DFT results

When AuPb2Ga2 [Aea2] (on the lattice of AuPb2Sn2) is calculated with DFT (PBE), the average nearest-neighbour interatomic distance is 2.902 angstrom and the average distance from the Ga site to its 4 nearest neighbors is 2.890 angstrom.

We ran DFT (PBEsol) on TaNbC2 [R-3m] (on the lattice of TaMoC2) and found that its average nearest-neighbour interatomic distance is 2.191 angstrom and its average distance from the Nb site to its 6 nearest neighbors is 2.202 angstrom.

We ran DFT (PBE) on Cu4AgRh [#8] (keeping the NiAgCu4 lattice) and found that its average nearest-neighbour interatomic distance is 2.541 angstrom and its average distance from the Rh site to its 12 nearest neighbors is 2.640 angstrom.

We ran DFT (PBE) on AlIn3P4 [#38] (+2% strain along [010], no Poisson relaxation) and found that its average nearest-neighbour interatomic distance is 2.498 angstrom, its shortest Al–X distance (X in the first shell) is 2.437 angstrom and its d_max from Al to its first coordination shell is 2.465 angstrom.

We ran DFT (PBE) on NiPd5Te6 [#164] (-2.25% strain along [0001], no Poisson relaxation) and found that its average nearest-neighbour interatomic distance is 2.746 angstrom, its shortest Ni–X distance (X in the first shell) is 2.659 angstrom and its d_max from Ni to its first coordination shell is 2.711 angstrom.

We ran DFT (PBEsol) on Co5Ir3 [#42] ((100) plane strained biaxially by -3.6%, remaining dimensions unchanged) and found that its average nearest-neighbour interatomic distance is 2.438 angstrom, its shortest Ir–X distance (X in the first shell) is 2.423 angstrom and its d_max from Ir to its first coordination shell is 2.600 angstrom.

When HfNiSi2 [Pmn21] (+1.5% uniaxial strain along [100], other dimensions held) is calculated with DFT (PBE), the average nearest-neighbour interatomic distance is 2.478 angstrom, the shortest Ni–X distance (X in the first shell) is 2.393 angstrom and the d_max from Ni to its first coordination shell is 2.595 angstrom.

When ScYCe2O6 [#156] (applied [0001]–[1-100] shear of +3%) is calculated with DFT (PBEsol), the average nearest-neighbour interatomic distance is 2.223 angstrom, the shortest O–X distance (X in the first shell) is 2.020 angstrom and the d_max from O to its first coordination shell is 3.043 angstrom.

When GaAg [#65] (keeping the AgAl lattice) is calculated with DFT (PBEsol), the average nearest-neighbour interatomic distance is 2.697 angstrom and the average distance from the Ga site to its 10 nearest neighbors is 2.808 angstrom.

We ran DFT (PBE) on a freestanding sheet of AgBP2S6 (-0.75% in-plane biaxial strain) and found that its average nearest-neighbour interatomic distance is 2.044 angstrom, its z_max − z_min of the atomic positions is 3.588 angstrom, its shortest P–X distance (X in the first shell) is 1.979 angstrom and its d_max from P to its first coordination shell is 2.191 angstrom.

We ran DFT (PBEsol) on HfSiC2 [#186] (keeping the VSiC2 lattice) and found that its average nearest-neighbour interatomic distance is 1.847 angstrom and its average distance from the Hf site to its 4 nearest neighbors is 2.017 angstrom.

We ran DFT (PBEsol) on a freestanding sheet of GST124 and found that its average nearest-neighbour interatomic distance is 2.962 angstrom, its z_max − z_min of the atomic positions is 10.75 angstrom, its unit-cell parameter a is 4.216 angstrom and its average distance from the Sb site to its 6 nearest neighbors is 3.060 angstrom.

When a freestanding sheet of Sn5CuO6 is calculated with DFT (PBEsol), the average nearest-neighbour interatomic distance is 2.104 angstrom, the z_max − z_min of the atomic positions is 2.534 angstrom, the unit-cell parameter a is 3.924 angstrom, the b-axis lattice constant is 10.87 angstrom and the average distance from the Cu site to its 4 nearest neighbors is 1.926 angstrom.

We ran DFT (LDA) on a sheet of PdTaNbSe6 and found that its average nearest-neighbour interatomic distance is 2.497 angstrom, its z_max − z_min of the atomic positions is 3.904 angstrom, its unit-cell parameter a is 3.305 angstrom, its b-axis lattice constant is 18.49 angstrom and its average distance from the Se site to its 3 nearest neighbors is 2.562 angstrom.

We ran DFT (PBEsol) on ScLiSTe [#25] ((001) plane strained biaxially by -3%, remaining dimensions unchanged) and found that its average nearest-neighbour interatomic distance is 2.456 angstrom, its shortest S–X distance (X in the first shell) is 2.381 angstrom and its d_max from S to its first coordination shell is 2.423 angstrom.

We ran DFT (PBEsol) on SrCaO4 [#97] (keeping the BaSrO4 lattice) and found that its average nearest-neighbour interatomic distance is 1.908 angstrom and its average distance from the Ca site to its 8 nearest neighbors is 2.698 angstrom.